{"formula": "CHCHCHCHC on Ir(211)", "xc": "rev-vdW-DF2", "shortest C–Ir bond length between adsorbate and surface [angstrom]": 1.99, "longest C-C bond length in the adsorbate [angstrom]": 1.47, "maximum C-H bond length within the adsorbate [angstrom]": 1.10}